Calculated properties

compound & case & functional & remark & harmonic wavenumber [cm-1] \\
\hline
α-cristobalite SiO$_{2}$(101) with a single-silanol density of 4.9 nm⁻² & band of the antisymmetric Si-H stretch of SiH2 bonded to I and O (one mode per cell) at the reacting site after the step O-H* + SiH2I2 → O-SiH2I* + HI, 1.6 nm² supercell & PBEsol & such values missed their lab check in r2SCAN+rVV10; the product may have lower forms & 2203 \\